crystal & symmetry & functional & n(E ⊥ c) at 589 nm & refractive index n_c at 589 nm \\
\hline
As2Be2Ca & P-3m1 & r2SCAN shifted to the HSE06 gap & 3.25 & 3.50 \\